Computed values

Crystal & Case & Functional & Remark & Binding energy E$_{b}$ of the copper 2p3/2 level with respect to the Fermi energy after calibration to one experimental line [eV] & Cu 2p3/2 binding energy shift relative to the substrate peak [eV] \\
\hline
bare Cu(111) & surface Cu atom (bonded to 9 Cu, and to C of the adsorbate; level with the adsorbate-free surface's top heavy atom) beside the adsorbed product of the step aniline → NHPh* + H* (aniline dissociates at a bond to H), coverage 1.14 per nm² & PBEsol ΔSCF on r2SCAN+rVV10 geometries & its lab check passed, but had no case like this; the product may have lower forms & 932.70 & -0.11 \\